At the r2SCAN level, YNi2 [I4/mmm] (element: Ni) shows an average Ni 2p3/2 screening shift of -0.19 eV. At the r2SCAN level, LaNi2P2 [No. 139] (element: Ni) shows an average Ni 2p3/2 screening shift of -0.10 eV. At the r2SCAN level, C15 LaNi2 [No. 227] (element: Ni) shows an average Ni 2p3/2 screening shift of -0.23 eV.